Computed values

r2SCAN on r2SCAN+rVV10 geometries predicts that one CH4 molecule in Si4O5N2 in non-crystalline form (at one cell's bottleneck, in a ring of 9 Si, 2 N and 7 O atoms, centred 1.94 Å from the nearest atom of the undisturbed glass, closest contact H to N 2.05 Å) (remark: not checked against measurements; a learned potential made the glass) has a barrier to permeation (highest point of the easiest path through the glass, relative to the free gas) of 3.19 eV and a barrier to diffusion (highest point of the easiest path through the glass, relative to the lowest site) of 2.79 eV.
DFT-HSE06 predicts that the V_Ge–V_O complex in rutile germanium oxide (charge -1, spin 1/2, about Cs symmetry) has a net spin on all the Ge atoms of -0.02 electrons and a net spin on all the O atoms of 1.02 electrons.
PBE0-D3(BJ)//ωB97X-D3(BJ) predicts that the GaF3⁺ + GaF3⁻ ion-pair channel in electron collisions with gas-phase [GaF3]2 (remark: not checked against measurements) has a thermochemical threshold energy at 0 K of 13.46 eV.
DFT-HSE06 gives Co on Al's site in zinc-blende AlP (F-43m) (remark: a charge may not be stable; this method missed its lab check) a highest stable charge of 1 e.
DD-PBE0 on HSE06 geometries predicts that the O_N–V_N complex in aluminium nitride (charge -1, spin 1/2, about Cs symmetry, nucleus: Al with 2 N at 2.01 to 2.02 Å and 1 Al at 2.61 Å, with the most spin) has a quadrupole coupling eQVzz/h of ²⁷Al of -5.86 MHz and a net spin on the atom (in its Voronoi cell) of 0.224 electrons.
LAK with a full core hole on r2SCAN geometries predicts that an O atom (neighbours In at 2.04 Å (which has 4 O), Zn at 2.08 Å (5 O), In at 2.10 Å (6 O)) in am-InGaZnO4 (defect-free, quenched sample 5, 1 eV broadening, energy scale calibrated to ZnO's measured peak) (remark: not checked against measurements; a learned potential made the glass) has a peak cross-section of the O K-edge absorption (1st of 4 peaks) of 0.89 Mb, a peak cross-section of the O K-edge absorption (2nd of 4 peaks) of 0.73 Mb, a peak cross-section of the O K-edge absorption (3rd of 4 peaks) of 0.54 Mb and a peak cross-section of the O K-edge absorption (4th of 4 peaks) of 0.36 Mb.
r2SCAN + one-dimensional multiphonon theory with HSE06 coupling predicts that Pd on Hf's site in monoclinic HfO2 (P21/c) (net spin 0 μB at charge 0 and 1 μB at charge -1) (remark: from an extrapolated curve; such values missed their lab check badly, and real capture can be far faster) has a direct multiphonon capture cross-section at 300 K (electron capture at charge 0) of 2e-21 cm².
transition-state theory on r2SCAN+rVV10 predicts that the reaction Ge2H6(g) → GeH3* + GeH3* (dissociative adsorption) at the two atoms of one dimer (bare Ge and bare Ge) on otherwise H-covered Si(001) with a (2×1) reconstruction (2.36 nm² cell) (remark: this method missed its lab check on barriers) has a log10 of the rate of crossing the barrier in s⁻¹ (from the gas at 1 Torr, per free site, 400 °C) of 0.2, a log10 of the rate of crossing the barrier in s⁻¹ (from the gas at 1 Torr, per free site, 600 °C) of 0.5, a log10 of the rate of crossing the barrier in s⁻¹ (from the gas at 1 Torr, per free site, 800 °C) of 0.7, a log10 of the rate of crossing the barrier in s⁻¹ (from the gas at 1 Torr, per free site, 1000 °C) of 0.9, a log10 of the rate constant of crossing the barrier in s⁻¹ (from the adsorbed state, 400 °C) of 7.7 and a log10 of the rate constant of crossing the barrier in s⁻¹ (from the adsorbed state, 600 °C) of 8.6.
vdW-DF2 gives HF adsorbed on the bare W2N(001) surface (tetragonal, β-Mo2N structure) (coverage 0.68 per nm², intact) (remark: the surface is metastable, as it has a lower form; at best metastable, as a reacted form is lower in r2SCAN+rVV10) a shortest bond from adsorbate F to surface W of 2.44 Å.
DFT-r2SCAN predicts that an O atom (bonded to 2 In and 2 Ga; 3.09 Å from the defect) at an O vacancy holding one H (charge -1; as H on metal; the missing O was bonded to 1 In and 3 Ga; nearest metals Ga at 1.5 Å, Ga at 2.1 Å, Ga at 2.1 Å, In at 2.3 Å and In at 3.5 Å) in a-InGaO (In:Ga = 1:5) (remark: not checked against measurements; a learned potential made the glass; metals trap two of the electrons, and in HSE06 such forms are almost never as stable as charge +1; without the cell's charged background, about 0.2 eV higher per unit of positive charge; with the core hole its sign may differ) has an initial-state O 1s binding-energy shift (relative to its element's mean in the defect-free film) of -0.33 eV and an initial-state O 1s binding-energy shift (relative to the same atom without the defect) of 0.11 eV.
rev-vdW-DF2//r2SCAN+rVV10 predicts that bis(tert-butylimido)bis(dimethylamido)molybdenum adsorbed on a full inhibitor layer of butylphosphonic acid (bound by BuPO3H2 → PC4H10O3* + ½ H2; 5.4 per nm²), less one molecule per cell, on clean W(110) (1.48 nm² cell) (remark: not checked against measurements; the reference layer relaxed to a lower form) has a molecular adsorption energy (negative if bound) of -0.60 eV.
DFT-r2SCAN gives MgCu2-type Al2La a lattice constant a of 8.1341 Å. Experimentally, Al2La (Fd-3m) has a = 8.18 Å (C15 (Cu2Mg type), diffraction).
r2SCAN+rVV10 predicts that Cr on W's site beside a vacancy of S in free-standing monolayer 2H-WS2 (remark: such values missed their lab check) has a transition level above valence band (-1/-2) of 2.70 eV, a transition level below conduction band (-1/-2) of -0.72 eV and a transition level relative to the vacuum level (-1/-2) of -3.26 eV.
PBE0-D3(BJ) gives gaseous Sr(NH2)2 a dipole moment of 5.27 D, a HOMO energy of -5.23 eV, a theoretical HOMO-LUMO gap of 3.87 eV, a zero-point energy of 120.3 kJ/mol, a standard entropy at 298 K of 328 J/(mol K) and a harmonic wavenumber of the strongest infrared band of 446 cm-1.
r2SCAN + Boltzmann transport with a constant mean free path predicts that orthorhombic La1 Rh1 Zn1 (Pnma) (r2SCAN structure, axes b < a < c) (remark: this method missed its lab check; so anisotropic that a polycrystal's value can lie far from the mean) has an apparent carrier density from the size of the mean Hall coefficient at 295 K of 1.65 ×10²² cm⁻³ and a Hall mobility at 295 K per nm of mean free path of 1.57 cm²/(V s).
rev-vdW-DF2 predicts that adsorbed SiI3N(C(CH3)(NCH3))(CH3) on the Ni/Si-terminated (111) surface of NiSi (remark: a lower, chelated state may have been missed; some starts fell apart, so it may be short-lived) has a shortest bond from adsorbate N to surface Si of 1.77 Å, a shortest bond from adsorbate C to surface Si of 2.08 Å, a shortest bond from adsorbate I to surface Si of 3.03 Å, a longest C-N bond length within the adsorbate of 1.52 Å, a C-C bond length within the adsorbate of 1.53 Å and a N-Si bond length within the adsorbate of 1.72 Å.
PBEsol ΔSCF on r2SCAN+rVV10 geometries predicts that a Cl atom (in Cl5Si2; bonded to Si; one of 5 alike) of the adsorbed product of the step O-H* + Si2Cl6 → O-Si(SiCl3)Cl2* + HCl (SiCl3 = trichlorosilyl) on OH-terminated α-cristobalite SiO2(101) bearing 4.9 single Si–OH groups per square nanometer (coverage 0.61 per nm²) (remark: not checked against measurements; the product may have lower forms) has a core-level Cl 2p3/2 binding-energy shift (relative to Cl bonded to Si in gaseous Si2Cl6) of -0.45 eV.
HSE06 on r2SCAN geometries gives the O atom (of those within 4 Å) whose 1s level changes most at an O vacancy (charge 0) in amorphous In-Ga oxide (In:Ga = 3:1) (remark: such values missed their lab check; a learned potential made the glass; some sites may ionize in a larger cell; some sites aren't minima in HSE06; some sites include a lasting rearrangement of the glass) a size of the quadrupole coupling C_Q of ¹⁷O (mean over 14 sites) of 4.59 MHz, a size of the quadrupole coupling C_Q of ¹⁷O (lowest of 14 sites) of 1.52 MHz, a size of the quadrupole coupling C_Q of ¹⁷O (highest of 14 sites) of 7.11 MHz, a scatter (1σ) of the size of the quadrupole coupling C_Q of ¹⁷O (over 14 sites) of 1.61 MHz, a size of the quadrupole coupling C_Q of ¹⁷O (mean over the 5 sites where it's bonded to 2 In and 1 Ga) of 5.37 MHz and a size of the quadrupole coupling C_Q of ¹⁷O (mean over the 4 sites where it's bonded to 3 In) of 4.88 MHz.
rev-vdW-DF2 gives Cu substituting for one Rh atom in the first layer of the Rh(111) surface (remark: this method missed its lab check on pure metals) a substitution energy (Cu taken from solid Cu, Rh returned to solid Rh) of -0.04 eV and a segregation energy (from the like site 4.3 Å deep, negative if this site is favored) of -0.56 eV.
ωB97M-V/SMD//B3LYP-D4 gives the intermediate in the aqueous cleavage of the Si-O bond of Si(CH3)3-OSi(OH)3 (a cluster model of a silylated oxide or low-k film) by H2O2 (keeping its O-O bond) (3 further explicit waters, etchant at 1 mol/L, associative path; at this point: adduct) a Si-O Wiberg bond order (bond to the leaving group) of 0.42, an intrinsic atomic orbital charge on the central Si of 1.50 e and an intrinsic atomic orbital charge on the leaving O of -1.02 e.
scalar-relativistic CCSD(T) gives an isolated system of one neutral chlorine atom and one neutral zirconium atom (lowest electronic state found, spin-unrestricted) (remark: unlike r2SCAN's) a net number of unpaired spins (1 Å apart) of 1 and a net number of unpaired spins (1.3 Å apart) of 1.
r2SCAN+rVV10 predicts that tantalum cluster (n = 2) on a bare alpha-phase Al2O3(0001) substrate (lowest heaped or upright form) has a shortest Ta-Ta distance within the cluster of 2.37 Å, a shortest distance to a surface O atom of 2.03 Å, a net Bader charge on the cluster of 0.46 e, a net Hirshfeld spin moment on the cluster of 1.8 μB and an adhesion energy against the free cluster frozen in this shape (positive if bound) of 4.75 eV.
scalar-relativistic r2SCAN gives an isolated system of one neutral nickel atom and one neutral germanium atom (lowest electronic state found, positive if the Ge end is positive) a dipole moment (0.6 Å apart) of 1.41 D, a dipole moment (0.7 Å apart) of 0.35 D, a dipole moment (0.8 Å apart) of 0.17 D, a dipole moment (0.9 Å apart) of 0.19 D, a dipole moment (1 Å apart) of -0.75 D and a dipole moment (1.1 Å apart) of 1.05 D.
r2SCAN+rVV10 predicts that the short-circuited Ru(0001)/Pca2_1-Hf0.5Zr0.5O2(111)/Ru(0001) heterostructure (6 cation planes thick, ordered alloy, hcp Ru strained to fit the film, abrupt single-domain model, polarization counted from cubic fluorite, polarized from bottom to top, with one added O atom just above cation plane 5 from the bottom (by its place in the cubic fluorite), one per 45 Å², neutral cell) (remark: not checked against measurements) has a distance from the added O to the nearest Zr (after relaxation) of 2.16 Å and a distance from the added O to the nearest O (after relaxation) of 1.46 Å.
rev-vdW-DF2 gives the reaction CH2C(O)CH2O* → CH2C(CH2)O* + O* on Cu(111) (remark: not checked against measurements) a reaction energy (each species adsorbed separately) of 0.27 eV.
RPBE on r2SCAN+rVV10 geometries gives a shorted capacitor of tetragonal (P4mm) BaTiO3 (001) between Rh-ended RhAl(001) electrodes (16 cation planes thick, ending in TiO2 below and BaO above, CsCl-type RhAl strained to fit the film, abrupt single-domain model, polarized toward the top interface) (remark: not checked against measurements; the electrode is strained by up to 5.7%; a band edge may be pinned at the Fermi level) an out-of-plane electric field in the film (negative if it opposes the polarization) of 0.5 MV/cm.
r2SCAN with HSE06 band edges predicts that Cl on C's site in C (Fd-3m) (in the growth that favours it most, with chemical potentials relative to the elements of -1.2 eV for Cl and 0.12 eV for C) (remark: the defect may not keep this charge in a larger cell; an unsure finite-size correction; not checked against measurements) has a formation energy with Fermi level at valence band top (charge -3) of 31.59 eV.
ωB97M-V/SMD//B3LYP-D4 with no outer waters predicts that the aqueous conversion of [Zr(NO2)(OH)3(H2O)2] (distorted octahedral, singlet, ligand bound by 1 O) to [Zr(NO2)(OH)3(H2O)3] (capped octahedral, singlet, ligand bound by 1 O) (balanced by liquid water; ligand, in any protonation state: nitrite) (remark: not checked against measurements) has a standard Gibbs energy change at 25 °C of 24.3 kJ/mol.
ωB97M-V//ωB97X-D3(BJ) gives gaseous AlCl(NHMe)⁺ (cation of: chloro(methylamido)aluminium) a ground-state spin multiplicity of 1.
scalar-relativistic LDA gives an isolated system of one neutral nickel atom and one neutral selenium atom (lowest electronic state found, head-on collision, by centre-of-mass energy) (remark: not checked against measurements) a distance of closest approach (at 1000 eV) of 0.567 Å and a distance of closest approach (at 3000 eV) of 0.3955 Å.
r2SCAN+rVV10 gives RuO4 on a clean germanium (100) surface, p(2×2) reconstruction with asymmetric (buckled) dimers (coverage 0.78 per nm², intact) a shortest bond from adsorbate O to surface Ge of 1.82 Å and a largest change in Ru-O bond length on adsorption of 0.224 Å.
rev-vdW-DF2 gives solid Ga(CH2tBu)2(acac) (CH2tBu has SMILES CC(C)(C)[CH2-]) (molecular crystal, space group P-1, 2 formula units per primitive cell, hypothetical packing copied from the In analogue) a mean Ga-O bond length of 1.985 Å, a mean Ga-C bond length of 1.990 Å, a shortest intermolecular C-H contact of 2.65 Å, a shortest intermolecular H-H contact of 2.20 Å, a shortest intermolecular O-H contact of 2.69 Å and a shortest intermolecular Ga-O contact of 3.41 Å.